DFT results

When a surface Hf atom (bonded to 4 O and 2 F, and to Br of the adsorbate; 1.1 Å below the adsorbate-free surface's top heavy atom) beside intact adsorbed HBr on fluorinated (001)-oriented m-HfO₂ slab with 7.6 bridge-bonded F atoms per nm² (coverage 0.95 per nm²) is calculated with HSE06 ΔSCF on r2SCAN+rVV10 geometries (remark: its lab check passed, but had no case like this; one of several forms of this termination; the surface is metastable, as it has a lower form; at best metastable, as a reacted form is lower; less sure for a transition metal in a compound), the ΔEB(Hf 4f7/2) relative to the substrate line is 0.20 eV.